| Compound | Space group | System | Method | Formation energy from the elements [eV atom⁻¹] | experimental value |
|---|---|---|---|---|---|
| Mg2In2Te5 | P1 | - | GGA-PBE | -0.56 | - |
| Sr₃MnFeO₇ | No. 107 | - | r2SCAN+U | -2.52 | - |
| LiAsF₄ | No. 5 | - | r²SCAN | -2.51 | - |
| Hg₂HfI₆ | No. 148 | - | vdW-DF3-opt2 | -0.55 | - |
| MgMnO₃ | No. 148 | - | GGA-PBE | -2.13 | - |
| Cu₄VSeCl₆ | No. 216 | - | r2SCAN+U | -0.79 | - |
| CsNa₂H₃ | No. 71 | - | r²SCAN | -0.27 | - |
| BaMoN2 | P4/nmm | - | r²SCAN | -0.67 | - |
| zirconium monoboride | No. 55 | - | GGA-PBE | -0.72 | - |
| yellow-phase cesium tin iodide | - | - | r2SCAN+rVV10 | -1.07 | - |
| LiYZnBi₂ | No. 156 | - | r²SCAN | -0.59 | - |
| TbCuSi | No. 194 | - | r²SCAN | -0.74 | - |
| ScCo4B4 | P42/nmc | - | GGA-PBE | -0.52 | - |
| CsCuBr₂ | No. 63 | - | r2SCAN+rVV10 | -1.19 | - |
| DyCo2B2 | I4/mmm | - | GGA-PBE | -0.57 | - |
| LiMnGa₂O₅ | No. 12 | - | r2SCAN+U | -2.16 | - |
| Cs₅CoCl₄F₄ | No. 6 | - | r²SCAN | -2.33 | - |
| IrTa₃S₆ | No. 193 | spin polarisation off | r²SCAN | -1.06 | - |
| Mn3SiO5 | C2/m | - | r2SCAN+U | -2.22 | - |
| (SOCl₂)₂(Cl₂) | No. 14 | - | r2SCAN+D4 | -0.57 | - |
| Ta₂NiTe₃ | No. 11 | - | r2SCAN+rVV10 | -0.24 | - |
| W2O5 | C2/c | - | r²SCAN | -2.18 | W2O5 (phase not stated): formation enthalpy = -337.9 kcal/mol (298 K) |
| ZnGaSbTe | No. 25 | - | r2SCAN+rVV10 | -0.35 | - |
| LiMg₃MnTe₅ | No. 20 | - | GGA-PBE | -0.64 | - |
| Ta₅B₁₂ | No. 191 | - | GGA-PBE | -0.66 | - |
| PbReO3 | Fd-3m | - | r²SCAN | -1.44 | - |
| AlRh(BO₃)₂ | No. 148 | - | r2SCAN+rVV10 | -2.40 | - |
| BaPtSn | Pnma | - | r²SCAN | -0.86 | - |
| lithium gallate | No. 122 | - | r²SCAN | -2.20 | - |
| BeB | P4/nmm | - | r²SCAN | 0.58 | - |
| MgNi4In | F-43m | - | r²SCAN | -0.13 | - |
| Ba₃Sn₂O₇ | No. 139 | - | HSEsol | -2.46 | - |